RPBE on r²SCAN geometries run on Na-for-Zr substitution in amorphous Ru50Zr50, mean value over the sites sampled (remark: not checked against measurements; a learned potential made the glass; only 1 site gave a value; sites were chosen for an easy hop of the host's atom) finished: dopant–vacancy pair binding energy, adjacent Zr vacancy, positive if attractive = 0.32 eV